Simulation summary

formula & space group & method & calculated band-gap energy [eV] & measured \\
\hline
TiMo2Co & Imm2 & HSEsol & 0.00 & - \\
ferroelectric lithium niobate & R3c, #161 & QSGW & 6.30 & optical gap = 3.8 eV (single crystal, onset of fundamental absorption, approximate) \\
BaH4O2BrCl & Cm, #8 & MS1 & 5.55 & - \\
RbTlO2 & R-3m & DFT (LDA) & 0.91 & - \\